Simulation summary

With DFT-r2SCAN, we obtain for Pd on Rh's site at the intrinsic stacking fault on (111) in Rh (Fm-3m) (remark: this method missed its lab check) a change in fault energy per 1% of sites, estimated for a dilute random solid solution of -1.1 mJ/m².
With r2SCAN+rVV10, we obtain for a Cl atom (in Cl3Ge; bonded to Ge, and to Al of the surface; one of 2 alike) of reacted GeCl4 (split into Cl3Ge (on Al and Ni) and Cl (on Al and Ni)) on NiAl(110) (clean surface) (surface coverage 1.08 nm⁻²) (remark: other products may be lower) a Cl-Ge bond distance of 2.31 Å, a bond length between adsorbate Cl and surface Al of 2.58 Å and a height above the topmost non-hydrogen atom of the adsorbate-free surface of 2.6 Å.
Calculations on HfCl4 adsorbed on a full inhibitor layer of 3-hexyne (bound by hexyne + H* → C6H11*; 2.7 per nm²) on OH-terminated a-MoO3 (4.1 OH/nm²) as a model for molybdenum native oxide (1.46 nm² supercell) with optB88-vdW//r2SCAN+rVV10 (remark: not checked against measurements; one patch of a glass that a learned potential made) yield an E_ads of the molecule (negative = bound) of -1.04 eV.
Calculations on a surface Si atom (bonded to 3 N, and to Cl of the adsorbate; 0.2 Å below the adsorbate-free surface's top heavy atom) beside reacted BCl3 (split into BCl2 (on N and Si) and Cl (on Si)) on clean β-Si3N4(0001) surface (surface coverage 0.67 nm⁻²) with r2SCAN on r2SCAN+rVV10 geometries (remark: the surface is metastable, as it has a lower form; other products may be lower) yield a Bader charge on Si in the ground state of 3.04 e and a Bader atomic charge q(Si) in the core-hole final state, hole charge counted of 2.86 e.
Calculations on the splitting of an adsorbed H2 molecule into 2 H adatoms on O-precovered Mo(321), O coverage 10.8 nm⁻² (surface cell area 1.11 nm²) with RPBE//rev-vdW-DF2 yield a reverse barrier height, Eb,rev, from products at infinite separation on the surface of 1.20 eV, an ETS − E(gas-phase reactant) of 0.06 eV and a ΔΔE_TS (covered − clean, each vs. gas phase) of 0.31 eV.
Calculations on an O atom (bonded to 2 In and 2 Ga; 3.39 Å from the defect) at interstitial H (charge +1; as a hydroxyl; nearest metals Ga at 2.4 Å, In at 2.5 Å, Ga at 2.5 Å, In at 2.5 Å and In at 2.6 Å) in a-InGaO (In:Ga = 3:1) with DFT-r2SCAN (remark: such values missed their lab check; a learned potential made the glass; the structure isn't a minimum in HSE06) yield a C_Q (e²qQ/h) of ¹⁷O of 3.08 MHz and an EFG tensor asymmetry of 0.53.
With DFT-r2SCAN, we obtain for a Zn atom (bonded to 4 O; 3.89 Å from the defect) at an O vacancy holding two H (charge 0; as two H on metals; the missing O was bonded to 1 In, 1 Ga and 2 Zn; nearest metals Ga at 1.8 Å, Zn at 2.0 Å, In at 2.2 Å, Zn at 2.3 Å and In at 3.6 Å) in amorphous InGaZnO4 generated with a cooling rate of 270 K/ps (remark: not checked against measurements; a learned potential made the glass; with the core hole its sign may differ) an initial-state ΔBE(Zn 1s) vs. the Zn mean in the defect-free film of 0.26 eV and an initial-state ΔBE(Zn 1s) vs. the same atom without the defect of 0.24 eV.
With ωB97X-V, we obtain for the gas-phase silylation Ru(Me-amd)2(CO)2 + Si2H6 → Ru(Me-amd)(SiH3)(CO)2 + SiH3N(C(CH3)(NCH3))(CH3) (Me-amd: N,N'-dimethylacetamidinate) a new Ru–Si bond length in the first product of 2.32 Å, a Mayer bond order of the new Ru-Si bond in the first product of 1.08 and a q_Hirshfeld(Ru) in product 1 of 0.31 e.
With HSE06 on r2SCAN geometries, we obtain for a single interstitial Cu atom in a-MgSiO3 (charge state q = +1, arithmetic mean over cells) (remark: not checked against measurements; a learned potential made the glass) a migration barrier over 10 Å from the lowest-energy site of 1.84 eV.
Calculations on H_i–Se_Si in Si (net spin moment: 0 μB for charge +1, 1 μB for charge 0) with DFT-r2SCAN (remark: depends on the cell's size; such barriers missed their lab check, and real ones can be far lower) yield a ΔEb for electron capture, q = +1 (classical, from potential energy curves along the configuration coordinate) of 0.00 eV and a non-radiative electron-capture barrier by Marcus theory, starting from charge state +1 of 0.00 eV.
Calculations on an O atom (of a hydroxyl; neighbours In at 2.26 Å (which has 6 O), In at 2.28 Å (5 O), In at 2.33 Å (6 O); H at 0.980 Å; 0.98 Å from the defect) at interstitial H (charge +1; as a hydroxyl; nearest metals In at 2.7 Å, In at 2.7 Å, Ga at 2.8 Å, In at 2.8 Å and In at 2.9 Å) in a-InGaO (In:Ga = 1:1) (smeared by 1 eV, energy axis anchored to the peak position measured for ZnO) with r2SCAN with half a core hole (remark: not checked against measurements; a learned potential made the glass; includes a lasting rearrangement of the glass) yield an oxygen K-edge photoabsorption cross section at peak 1 of 2 of 0.87 Mb and a X-ray absorption cross-section σ at the 2nd of 2 O K-edge peaks of 1.69 Mb.
With rev-vdW-DF2 on r2SCAN+rVV10 geometries, we obtain for the reaction Si-CH3 + HBr → Si-Br + CH4 of one molecule with one Si-CH3 bond in OSG (SiCOH) with two methyl groups per three Si atoms (modeled as Si27C18O45H54) (at one 1.83 Å Si–C linkage selected for a low-energy saddle point, target Si bonded to 3 O and 1 C, leaving C to 3 H and 1 Si, with Si–C–X angles of 110°, 110° and 113°) (remark: barely checked against measurements; the glass is a bond-switching model; probably about 0.2 eV too low, to judge by coupled cluster on molecules) an energy of the transition state with respect to the separated reactants (free molecule and glass) of 1.21 eV and an energy barrier relative to the most stable pre-reaction complex at the bond of 1.51 eV.
With ωB97M-V//r2SCAN+rVV10, we obtain for the reaction OH* + MeSH → SMe* + H2O (MeSH = methanethiol) on a-Al2O3 (7.2 OH/nm²) (1.11 nm² supercell) (remark: not checked against measurements; one patch of a glass that a learned potential made; the gaseous product is hardly bound there; the product isn't quite the equation's; the slab has a lower form) an energy change of reaction from isolated reactants to adsorbed products of 0.22 eV.
With rev-vdW-DF2, we obtain for an antiparallel HfS2/ZrS2 heterobilayer with AbC AcB stacking (HfS2 on top) (anion positions in capital letters, lowest plane first, strained to remove the lattice mismatch) (remark: not checked against measurements; sensitive to the choice of valence shells) an interlayer spacing d (between the facing atomic planes) of 2.997 Å.
Calculations on a N_As center in InAs (neutral, defect concentration 1 × 10²⁰ cm⁻³) with HSE06 (partly with r2SCAN force constants) + T-matrix and Boltzmann transport (remark: the same calculation in r2SCAN missed its lab check) yield a lattice thermal conductivity (LTC) at T = 200 K of 31.2 W/m-K, a lattice thermal conductivity (LTC) at T = 400 K of 15.7 W/m-K and a lattice thermal conductivity (LTC) at T = 600 K of 10.0 W/m-K.
With ωB97X-D3(BJ), we obtain for gaseous HfEtCl3⁻ (doublet, anion of: trichloro(ethyl)hafnium) a hafnium–carbon distance (centre to ligand) of 2.254 Å, a hafnium–chlorine distance (centre to ligand) of 2.435 Å, a smallest ∠(C–Hf–Cl) of 93 °, a largest carbon–hafnium–chlorine bond angle of 134 °, a smallest ∠(Cl–Hf–Cl) of 100 ° and a θ_max(Cl–Hf–Cl) of 147 °.
With scalar-relativistic Hartree-Fock, we obtain for the scandium–barium neutral-atom pair in isolation (state: lowest found, energy reference: free atoms) (remark: not checked against measurements) a pair potential V(r) at r = 1.2 Å of 91.06 eV, a pair potential V(r) at r = 1.3 Å of 64.20 eV, a pair potential V(r) at r = 1.4 Å of 46.30 eV, a pair potential V(r) at r = 1.5 Å of 33.87 eV, a pair potential V(r) at r = 1.6 Å of 24.63 eV and a pair potential V(r) at r = 1.8 Å of 13.23 eV.
Calculations on the gas-phase dissociative ionization e⁻ + MoO2(Me-amd)2 → MoO2(Me-amd) + Me-amd⁺ (rearranged) + 2 e⁻ (Me-amd: N,N'-dimethylacetamidinato) with PBE0-D3(BJ)//ωB97X-D3(BJ) (remark: not checked against measurements) yield a thermochemical onset at 0 K of 10.92 eV.
Calculations on an extra Ag atom in amorphous WN (relaxed from the largest voids, mean over sites) with RPBE on r2SCAN geometries (remark: the same calculation in r2SCAN missed its lab check; a learned potential made the glass; the glass settled further at some sites; a lower path may be missing; other atoms move most in some hops; single hops understate the barrier to diffusion) yield a lowest single-hop migration barrier of 1.53 eV and a dissolution energy at the saddle point of the lowest-barrier hop, relative to bulk Ag of 3.59 eV.
With HSE06 on r2SCAN geometries, we obtain for an In atom (neighbours O at 2.13, 2.14, 2.16, 2.24, 2.28 and 2.29 Å; nearest metal Zn at 3.02 Å; 4.77 Å from the defect) at interstitial H (charge 0; as H on metal; nearest metals Zn at 1.7 Å, Zn at 1.8 Å, Zn at 2.5 Å, Zn at 3.1 Å and In at 3.3 Å) in a-InZnO (In:Zn = 1:2) (remark: a learned potential made the glass; the structure isn't a minimum in HSE06; this form is never the stable one in HSE06) a s-orbital spin population in the atom's PAW sphere of -0.002 electrons, a p spin population ρp inside the atom's PAW sphere of -0.001 electrons and a d-projected spin population within the atomic PAW sphere of 0.002 electrons.
With ωB97X-D3(BJ), we obtain for a gas-phase ligand-exchange intermediate (reactants MoO2I2 + Al(CH3)2Cl, products MoO2ClI + Al(CH3)2I) (singlet state, old and new bonds both present) a Mo-I bond length (bond that breaks during the reaction) of 2.75 Å, a Mayer bond order of the Mo–I bond broken in the reaction of 0.80, an Al-Cl bond length (bond that breaks during the reaction) of 2.27 Å, a Mayer bond order of the Al–Cl bond broken in the reaction of 0.64, a distance between the Mo and Cl atoms that become bonded in the reaction of 2.57 Å and a Mo-Cl Mayer bond order (bond formed by the reaction) of 0.54.
Calculations on the hydrogen–yttrium neutral-atom pair in isolation (lowest-lying state found, unrestricted orbitals) with scalar-relativistic r2SCAN yield an expectation value of the total spin-squared operator S² at r = 1.2 Å of 0.00, an expectation value of the total spin-squared operator S² at r = 1.3 Å of 0.00, an expectation value of the total spin-squared operator S² at r = 1.4 Å of 0.00 and an expectation value of the total spin-squared operator S² at r = 1.5 Å of 0.00.
Calculations on O-deficient, Lu-doped monoclinic Hf0.5Zr0.5O2 (P21/c), 6.25% of cation sites holding Lu and 1.56% of O sites empty for charge neutrality (cell and ions relaxed to zero stress, single Hf15Zr15Lu2O63 SQS cell) with r2SCAN+rVV10 (remark: not checked against measurements) yield an energy difference from the polar Pca2_1 phase, E − E(Pca2_1) of -32.6 meV per formula unit.
With ωB97M-V//r2SCAN+rVV10, we obtain for the reaction Ti* + 4 F* + 4 SiCl4(g) → Ti vacancy + TiCl4(g) + 4 SiFCl3(g) at a top Ti atom (originally bonded to 4 O and 2 F) on fluorinated anatase TiO2(101) at 10.3 F/nm² (1.16 nm² surface cell) (remark: r2SCAN+rVV10 missed its lab check on which materials etch) an overall reaction energy per atom removed of 2.49 eV.